- clean copper (111) surface, ordered monolayer of the carboxylic acid C11H5F17O2 (R-COOH → RCOO* + ½ H2, R = 1H,1H,2H,2H-perfluorodecyl), 2.6 molecules per nm², 1 per cell: BEEF-vdW on rev-vdW-DF2 geometries (remark: this kind of calculation missed its lab check; such changes were mostly too negative) work-function modification Δϕ due to the coating 0.01 eV